According to DFT-r2SCAN, polar o-phase HfO2 (Pca21, No. 29) with anion-site fractions of 1.56% N and 1.56% H (stress-free, Hf32O62NH cell, single domain, axis 1 the long one and 3 along the polarization as counted from fluorite) (remark: not checked against measurements) has a piezoelectric stress coefficient e33 of -1.08 C/m2, a piezoelectric stress coefficient e31 of -1.73 C/m2, a piezoelectric stress coefficient e32 of -1.42 C/m2, a piezoelectric stress coefficient e15 of -0.28 C/m2 and a piezoelectric stress coefficient e24 of 0.59 C/m2.